Calculated properties

amorphous SiO<sub>2</sub> surface model (OH coverage = 4.1 nm⁻²), band of the scissor of CH2 bonded to C and N (2 modes per cell) at the reacting site after the step O-H* + SiMe3(NC4H8) → O-SiMe2(NC4H8)* + CH4, 1.5 nm² cell | r2SCAN+rVV10 (remark: not checked against measurements; one small patch, and a learned potential made the glass; the product may have lower forms) | absolute IR intensity A per cell (E-field perpendicular to the surface) 0.7 km/mol
amorphous Ga-Zn-O with Ga:Zn = 5:1, O atom (of a hydroxyl; neighbours Ga at 1.92 Å (which has 4 O), Ga at 2.17 Å (5 O); H at 0.974 Å; 0.97 Å from the defect) at interstitial H (charge -1; as a hydroxyl; nearest metals Ga at 2.5 Å, Ga at 2.8 Å, Ga at 2.8 Å, Ga at 2.8 Å and Zn at 3.2 Å) | r²SCAN (remark: not checked against measurements; a learned potential made the glass; metals trap two of the electrons; without the cell's charged background, about 0.2 eV higher per unit of positive charge; with the core hole its sign may differ) | initial-state O 1s core-level binding energy shift relative to the O average in the defect-free film 0.48 eV | initial-state contribution to the O 1s binding energy shift, referenced to the same atom with no defect present 0.79 eV
amorphous In-Ga-O with In:Ga = 3:1, O atom (of a hydroxyl; neighbours In at 2.14 Å (which has 6 O), In at 2.16 Å (5 O); H at 0.991 Å; 0.99 Å from the defect) at interstitial H (charge -1; as a hydroxyl; nearest metals Ga at 2.4 Å, In at 2.4 Å, In at 2.5 Å, In at 2.7 Å and In at 3.5 Å) | HSE06 ΔSCF on r2SCAN geometries (remark: a learned potential made the glass; metals trap two of the electrons, and in HSE06 such forms are almost never as stable as charge +1; includes a lasting rearrangement of the glass; without the cell's charged background, about 0.2 eV higher per unit of positive charge) | O 1s core-level binding energy shift relative to the O average in the defect-free film 1.07 eV
unsupported 6-cation-layer Hf<sub>0.5</sub>Zr<sub>0.5</sub>O<sub>2</sub> (-111) slab cleaved from the monoclinic P21/c phase, Hf and Zr in alternate planes, bare, doped with 2 Sc for Hf and 1 O vacancy per 44 Å² cell, dopants in the outermost cation layer | one-shot HSE06 on r2SCAN+rVV10 orbitals and geometries (remark: not checked against measurements; the k-mesh can miss a band edge) | IE (dopant-side face) 6.76 eV | ionization energy at the surface far from the dopants 7.59 eV | surface electron affinity on the side of the slab closer to the dopants 1.61 eV | E<sub>EA</sub> at the face opposite the dopant side 2.45 eV | theoretical band-gap energy (counting any surface states) 5.14 eV
Ni diffusion along the coincidence interface of Rh(111) with β-Si3N4(0001), matched at 25:3 surface cells, rotated by 30°, Si3N4 strained by 2% and 2% | GGA-PBEsol (remark: the same calculation in r2SCAN missed its lab check; an idealized interface) | Q ∥ [-101] (incl. any defect formation) 2.86 eV | Q ∥ [1-21] (incl. any defect formation) 2.86 eV | minimum activation energy over directions, referenced to bulk diffusion -0.91 eV | lowest grain-boundary diffusion activation energy relative to bulk, including the segregation energy -1.29 eV
the gas-phase protolysis MoF6 + CH3OH → Mo(CH3O)F5 + HF | ωB97M-V//ωB97X-D3(BJ) (remark: this method missed its lab check on transition metals' reaction enthalpies) | Gibbs free energy change for the reaction at 300 °C and 1 bar -30.9 kJ mol⁻¹ | Gibbs free energy change for the reaction at 400 °C and 1 bar -30.9 kJ mol⁻¹
o-hafnia (Pca2<sub>1</sub>, orthorhombic), nearest-neighbor C<sub>O</sub>–Sc<sub>Hf</sub> pair, in its lowest form at each charge | DD-r2SCAN (remark: not checked against measurements) | lowest of the three principal elastic dipole components, charge -1, Fermi level pinned to the VBM (positive = lattice dilation) -1.4 eV | middle eigenvalue of the elastic dipole tensor, charge state -1, E<sub>F</sub> at the valence band maximum (positive for lattice expansion) 15.2 eV | P<sub>max</sub>(q = -1, E<sub>F</sub> = E<sub>VBM</sub>), largest eigenvalue of the elastic dipole tensor (positive = expansion) 17.8 eV
gaseous PhCHO, name: benzaldehyde | G0W0@ωB97X-D3(BJ)//ωB97X-D3(BJ) (remark: not checked against measurements) | binding energy of occupied level 12, counted from the highest, with levels of like energy grouped 20.2 eV | binding energy of occupied level 13, counted from the highest, with levels of like energy grouped 21.2 eV | binding energy of occupied level 14, counted from the highest, with levels of like energy grouped 24.2 eV | binding energy of occupied level 15, counted from the highest, with levels of like energy grouped 26.9 eV | binding energy of occupied level 16, counted from the highest, with levels of like energy grouped 32.2 eV
an N dangling bond (backed by two Ga and one Al) with added F near the interface of Si3N4 on the polar faces of Al0.25Ga0.75N, 1.1 Å into the Al0.25Ga0.75N from interface 2, the N face, (000-1), of Al0.25Ga0.75N against Si3N4 | r²SCAN (remark: one site in one model; a lower structure may be missing; the passivant doesn't stay bonded at the defect; the defect moves or rebonds away from this site; the same calculation in HSE06 missed its lab check) | E(0/-1) − E<sub>V</sub>, with E<sub>V</sub> of Al<sub>0.25</sub>Ga<sub>0.75</sub>N 1.20 eV | E(-1/-2) − E<sub>V</sub>, with E<sub>V</sub> of Al<sub>0.25</sub>Ga<sub>0.75</sub>N 1.50 eV
non-polar orthorhombic (Pbcn) HfO2 with Sn on 6.25% of the cation sites, clamped to the polar phase's (001) plane at -2% biaxial strain, in its own lowest orientation, one quasi-random Hf30Sn2O64 cell | LDA (remark: not checked against measurements) | theoretical band-gap energy (counting any defect levels) 4.41 eV
bcc W Σ3 (111)[1-10] symmetric tilt GB with H at the boundary, interstitial, 1.44 solute atoms per nm² | PBEsol + Landauer transport (remark: the same calculation in r2SCAN missed its lab check on pure metals' clean boundaries; may not be converged) | added area-specific resistance vs. the undoped boundary 0.020 fΩ m² | AR 1.44 fΩ m² | mean reflection coefficient for electrons 57.1 % | Landauer conductance divided by cross-sectional area 0.3979 ×10¹⁵ S/m²
amorphous In-Zn-O with In:Zn = 1:2, O atom (bonded to 4 In; 2.32 Å from the defect) at interstitial H (charge +1; as a hydroxyl; nearest metals Zn at 2.3 Å, In at 2.5 Å, In at 2.6 Å, In at 2.8 Å and In at 2.9 Å) | HSE06 on r2SCAN geometries (remark: such values missed their lab check; a learned potential made the glass) | oxygen-17 quadrupolar coupling C_Q 1.38 MHz
gas-phase dissociative electron attachment e⁻ + CoCp(CO)(py) → CoCp(py)⁻ + CO, py: pyridine | r2SCAN-D4//ωB97X-D3(BJ) (remark: not checked against measurements; a ground state's spin is unsure) | thermochemical reaction threshold ΔE(0 K) 0.78 eV
a free-standing (0001) film of 6 cation layers cut from wurtzite (P63mc) AlN, 2×2 cell, with 1 × (F⁻ added on the positive face and H⁺ added on the negative face) per 33 Å² cell, faces named by its polarization as cut | r2SCAN+rVV10 (remark: not checked against measurements; the film left that phase as it relaxed, and what it became depends on the search) | mean M–(μ_3-N) bond distance on the face with negative bound charge 1.80 Å | mean Bader charge q<sub>B</sub> of nitrogen with 3 cation neighbours at the negatively polarised face -2.37 e | mean M–(μ_4-N) bond distance on the face with negative bound charge 1.88 Å | mean Bader charge q<sub>B</sub> of nitrogen with 4 cation neighbours at the negatively polarised face -2.41 e | mean bond distance to the cations for 3-coordinate NH on the negatively polarised face 1.90 Å | average Bader charge q<sub>B</sub> of NH bridging 3 cations on the negatively polarised face -1.63 e
gaseous Mo(NH2)2, name: diamidomolybdenum | G0W0@ωB97X-D3(BJ)//ωB97X-D3(BJ) (remark: not checked against measurements) | binding energy of occupied level 1, counted from the highest, with levels of like energy grouped 7.3 eV | binding energy of occupied level 2, counted from the highest, with levels of like energy grouped 8.1 eV | binding energy of occupied level 3, counted from the highest, with levels of like energy grouped 8.2 eV | binding energy of occupied level 4, counted from the highest, with levels of like energy grouped 8.5 eV | binding energy of occupied level 5, counted from the highest, with levels of like energy grouped 9.4 eV | binding energy of occupied level 6, counted from the highest, with levels of like energy grouped 9.8 eV
short-circuited Pt(111)/Hf<sub>0.5</sub>Zr<sub>0.5</sub>O<sub>2</sub>(111)/Pt(111) capacitor with the film in the ferroelectric Pca2_1 phase, 6 cation planes thick, ordered alloy, fcc Pt strained to fit the film, abrupt single-domain model, polarization counted from cubic fluorite, with Nb in place of all the outermost cations and 1/2 O added for each outermost cation at its top interface, polarized away from the top interface | PBEsol on r2SCAN+rVV10 geometries (remark: not checked against measurements; an electrode reconstructed) | out-of-plane electric field E<sub>z</sub> inside the film (negative if antiparallel to P) 2.6 MV/cm
tetragonal Pb<sub>0.667</sub>Sr<sub>0.333</sub>TiO<sub>3</sub> with a 180° domain wall parallel to (100), one random arrangement of 180 sites | LDA on r2SCAN+rVV10 geometries (remark: not checked against measurements; its three steps pass no Sr; may not be converged with the cell's length) | average domain wall migration barrier per unit area for a one-step advance of a flat wall 35 mJ/m²
Si-N bond scission by aqueous HF in Si(OH)<sub>3</sub>-NH<sub>2</sub> (a model cluster for Si3N4), 1 further explicit water, etchant at 1 mol/L, associative path | ωB97M-V/SMD//B3LYP-D4 (remark: this method missed its lab check; another of the molecules may react from a side branch more easily; ωB97M-V's Si-N barriers are far below those from measured etch rates) | ΔG‡(25 °C, largest rise from reactants or any earlier minimum) 31.1 kJ mol⁻¹ | log10 k (Eyring, per bond, k in s⁻¹, 25 °C, 1 M etchant) 7.3 | log_10 of the second-order transition-state theory rate constant per bond in M⁻¹ s⁻¹ (25 °C, dilute limit) 7.3
cobalt monosilicide (CoSi) (P2<sub>1</sub>3, cubic), B20 structure, in tension along [111], other stresses relaxed | r²SCAN | lateral strain in the [2-1-1] direction at 30% elongation -6.6 %
interstitial C near the interface of SiO2 on 4H-SiC(11-20), 0.7 Å into the 4H-SiC from interface 2, bonded to 1 C + 3 Si at charge +2, bonded to 1 C + 3 Si at charge -2 | TASK (remark: one site in one model; includes a wider rearrangement of the stack; the defect moves or rebonds away from this site; not converged with the cell's size; the same calculation in HSE06 missed its lab check) | effective correlation energy U_eff at charge state -1 -0.78 eV
bare In<sub>0.5</sub>Ga<sub>0.5</sub>As(110) surface, surface As atom (bonded to Ga and In, and to O of the adsorbate; 1.1 Å above the adsorbate-free surface's top heavy atom) beside intact adsorbed O2, coverage 0.69 per nm² | PBEsol ΔSCF on r2SCAN+rVV10 geometries (remark: its lab check passed, but had no case like this; the alloy is an ordered stand-in; its calibration, in a metal, may not carry over; a bond of the surface opens) | As 3d5/2 BE (vs. E<sub>vac</sub> of the adsorbate-free surface, one-point calibration to experiment) 46.28 eV
reaction Rh(acac)(cod)* → Rh(cyclo[CCH2CH2CHCHCH2CH2CH])(acac)* + H* on Rh(211) precovered with 7.9 O per nm², 1.78 nm² cell, acac: acetylacetonate, cod: 1,5-cyclooctadiene | harmonic transition-state theory on RPBE//rev-vdW-DF2 (remark: the surface itself rearranges; may be too fast, as any rise to the separated fragments isn't counted; the reactant is unbound in this method, so this means little) | log10(k<sub>f</sub>/s⁻¹) at 200 °C -1.2 | log10(k<sub>f</sub>/s⁻¹) at 300 °C 1.2 | log10(k<sub>f</sub>/s⁻¹) at 400 °C 2.9
CdI2-type hafnium disulfide, point defect Li<sub>Hf</sub> | DD-RSH-CAM | (+1/-1) CTL above the VBM 0.41 eV | (+1/-1) CTL below the CBM 1.66 eV | (-1/-3) CTL above the VBM 0.98 eV | (-1/-3) CTL below the CBM 1.08 eV
O-site vacancy in 5:1 In:Si amorphous oxide (cation atomic ratio), mean over 7 sites with 4 In around the O site | HSE06 (remark: a learned potential made the glass; not checked against measurements) | lowest one-hop vacancy diffusion barrier, q = +2 0.57 eV